Computed values

an O vacancy near the interface of Si2N2O on Si(001), 0.3 Å into the amorphous Si2N2O from interface 1, at a site bonded to 2 Si, Fermi level at the VBM of Si, against O2 molecules | HSE06 hybrid DFT (remark: one site in one model; the carrier is trapped on other atoms nearby; not checked against measurements) | ΔH_f (q = +1) 5.11 eV
TiF adsorbed on C-precovered (10.7 nm⁻²) Al-terminated Al3Ti(110), supercell area of 1.4 nm² | RPBE//rev-vdW-DF2 (remark: the same calculation in rev-vdW-DF2 missed its lab check on clean surfaces; the surface itself rearranges; the layer has a lower arrangement that the search missed; may include a further rebuilding of the surface) | formation energy relative to Ti(s), HF(g) and H2(g) -3.83 eV
atomic Al adsorbed on Al/Rh-terminated RhAl(110) precovered with 5.9 P per nm², 1.01 nm² cell | RPBE//rev-vdW-DF2 (remark: the same calculation in rev-vdW-DF2 missed its lab check on clean surfaces; the surface itself rearranges) | E_f vs. bulk Al -0.54 eV | change in adsorbate binding energy from the clean surface (positive = weakened, negative = strengthened) -0.18 eV
OH adsorbed on Mo(321) precovered with 6.3 I per nm², 1.11 nm² cell | optB88-vdW//rev-vdW-DF2 (remark: the same calculation in rev-vdW-DF2 missed its lab check on clean surfaces) | formation energy relative to H2O(g) and H2(g) -1.24 eV | change in adsorbate binding energy from the clean surface (positive = weakened, negative = strengthened) 0.62 eV
O vacancy near the interface of monoclinic ZrO2(001) on amorphous SiO2, 0.5 Å into the monoclinic ZrO2 from interface 2, at a site bonded to 1 Si + 2 Zr, Fermi level at the VBM of monoclinic ZrO2, against O2 molecules | HSE06 hybrid DFT (remark: one site in one model; a nearby site is lower; a lower state of another sort isn't counted; not checked against measurements) | ΔH_f (q = +2) -2.42 eV
CN on the Al-precovered (15.6 atoms nm⁻²), Al/Ir-terminated IrAl(110) surface, supercell area of 1.02 nm² | RPBE//rev-vdW-DF2 (remark: the same calculation in rev-vdW-DF2 missed its lab check on clean surfaces; the surface itself rearranges) | energy of formation from CH4(g), NH3(g) and H2(g) 2.69 eV | change in adsorbate binding energy from the clean surface (positive = weakened, negative = strengthened) 0.06 eV
Al(CH3)2 adsorbed on the Al/Ni-terminated (110) surface of NiAl precovered with 1.2 iPr-dad per nm², 1.64 nm² cell, iPr-dad: 1,4-diisopropyl-1,4-diazabutadiene | r2SCAN+rVV10//rev-vdW-DF2 (remark: the same calculation in rev-vdW-DF2 missed its lab check on clean surfaces) | formation energy relative to Al(s), CH4(g) and H2(g) 0.04 eV
near-interface N_O in an a-SiO2/a-InGaZnO4 stack, 6.5 Å into the amorphous InGaZnO4 from interface 1, at a site bonded to 1 Ga + 1 In + 1 Zn, Fermi level at the VBM of amorphous InGaZnO4, against N2 molecules and O2 molecules | HISS (remark: one site in one model; includes a wider rearrangement of the stack; a lower state of another sort isn't counted; not converged with the cell's size; an unsure charge correction; not checked against measurements) | ΔH_f (q = +5) -8.80 eV
fluorine interstitial (F_i) in low-density amorphous InGaZnO4, density 4.75 g/cc, site where it relaxes to a fluoride ion in the -1 charge state, F coordinated to Zn (1.93 Å) and In (2.25 Å), Fermi level at the CBM, relative to ½F2 | HISS (remark: a learned potential made the glass; not checked against measurements; one site in one model) | charged-state formation energy (q = -1) -4.29 eV
CH3N(CH3)CH2CHN(CH3)CH3 adsorbed on Co/Si-terminated CoSi2(110) | r2SCAN+rVV10//rev-vdW-DF2 (remark: the same calculation in rev-vdW-DF2 missed its lab check) | energy of formation from CH4(g), NH3(g) and H2(g) 4.67 eV
Ti(CH3CH(CH3)O)3 adsorbed on Si/Ti-terminated C54-TiSi2(131) (axes a < b < c) | optB88-vdW//rev-vdW-DF2 (remark: the same calculation in rev-vdW-DF2 missed its lab check) | formation energy w.r.t. Ti(s) + CH4(g) + H2O(g) + H2(g) -1.58 eV
oxygen vacancy near the a-La2O3/a-HfO2 interface, 3-coordinated site (all Hf) in a-HfO2, 4.1 Å away from interface 2, E_F at the top of the a-La2O3 valence band, μ set by molecular O2 | r2SCAN meta-GGA (remark: one site in one model; a nearby site is lower; a lower state of another sort isn't counted; a lower structure may be missing; not checked against measurements) | ΔH_f (q = +2) 2.02 eV
NH2NH adsorbed on Rh(111) with a precoverage of 3.0 PF3 nm⁻², supercell area of 1.01 nm² | RPBE//rev-vdW-DF2 (remark: the same calculation in rev-vdW-DF2 missed its lab check on clean surfaces) | formation energy relative to NH3(g) and H2(g) 1.48 eV | change in adsorbate binding energy from the clean surface (positive = weakened, negative = strengthened) -0.02 eV
CH3N(CH3)CH2CH2NCH(ads) on Ni2Al3(10-11) with Al termination | RPBE//rev-vdW-DF2 (remark: the same calculation in rev-vdW-DF2 missed its lab check) | energy of formation from CH4(g), NH3(g) and H2(g) 5.81 eV
As vacancy near the interface of Al2O3 on cation-terminated In0.5Ga0.5As(001), 4.9 Å into the In0.5Ga0.5As from interface 1, the upper cation-terminated (001) face of In0.5Ga0.5As against Al2O3, at a site bonded to 2 Ga + 2 In, Fermi level at the VBM of In0.5Ga0.5As, against grey As | r2SCAN meta-GGA (remark: one site in one model; includes a wider rearrangement of the stack; not converged with the cell's size; not checked against measurements) | ΔH_f (q = 0) 2.92 eV
HCO adsorbed on Ru(0001) precovered with 5.9 CO per nm², 1.02 nm² cell | optB88-vdW//rev-vdW-DF2 (remark: the same calculation in rev-vdW-DF2 missed its lab check on clean surfaces; an adsorbed state may be short-lived) | energy of formation from CH4(g), H2O(g) and H2(g) 1.20 eV | change in adsorbate binding energy from the clean surface (positive = weakened, negative = strengthened) 0.08 eV